Calculations on one impact of a neutral 6.8 eV Xe atom on bare Pt(111) surface (incident at 45° from the normal, on a line that passes 1.30 Å from Pt at the top and 0.93 Å from Pt at the top, slab at 0 K) with r2SCAN molecular dynamics (remark: one trajectory, not a mean) yield a kinetic energy of all atoms neither sputtered nor reflected at the end of the run (428 fs) of 1.02 eV, a potential energy change at the end of the simulation (428 fs) of 1.27 eV and an energy dissipated by the damping representing the surrounding solid by the end of the 428 fs run of 0.91 eV.

With r2SCAN molecular dynamics, we obtain for one impact of a neutral 15 eV Ar atom on clean Si(100)-p(2×2) with buckled dimers (incident along the normal, aimed at a point 0.1 Å from the highest Si atom, on a line that passes 0.10 Å from Si at the top and 1.82 Å from Si 1.4 Å below the top, slab at 0 K) (remark: one trajectory, not a mean) a kinetic energy of all atoms neither sputtered nor reflected at the end of the run (517 fs) of 4.29 eV, a potential energy change at the end of the simulation (517 fs) of 5.59 eV and an energy dissipated by the damping representing the surrounding solid by the end of the 517 fs run of 4.38 eV.

Calculations on one impact of a neutral 15 eV He atom on bare W(100) surface (incident along the normal, on a line that passes 1.45 Å from W at the top and 1.70 Å from W at the top, slab at 0 K) with r2SCAN molecular dynamics (remark: one trajectory, not a mean) yield a kinetic energy of all atoms neither sputtered nor reflected at the end of the run (113 fs) of 1.19 eV, a potential energy change at the end of the simulation (113 fs) of 1.41 eV and an energy dissipated by the damping representing the surrounding solid by the end of the 113 fs run of 0.21 eV.

With r2SCAN molecular dynamics, we obtain for one impact of a neutral 25 eV Ar atom on pristine monoclinic HfO2(-111) (incident along the normal, aimed at a point 0.1 Å from the middle of the widest gap between the top atoms, on a line that passes 0.30 Å from O 2.0 Å below the top and 1.78 Å from Hf 1.5 Å below the top, slab at 0 K) (remark: one trajectory, not a mean) a kinetic energy of all atoms neither sputtered nor reflected at the end of the run (181 fs) of 7.72 eV, a potential energy change at the end of the simulation (181 fs) of 8.72 eV and an energy dissipated by the damping representing the surrounding solid by the end of the 181 fs run of 1.28 eV.

Calculations on one impact of a neutral 14 eV Ar atom on (0001) face of graphite (incident at 60° from the normal, on a line that passes 1.62 Å from C at the top and 0.99 Å from C at the top, slab at 0 K) with r2SCAN molecular dynamics (remark: one trajectory, not a mean) yield a kinetic energy of all atoms neither sputtered nor reflected at the end of the run (194 fs) of 2.37 eV, a potential energy change at the end of the simulation (194 fs) of 1.48 eV and an energy dissipated by the damping representing the surrounding solid by the end of the 194 fs run of 0.91 eV.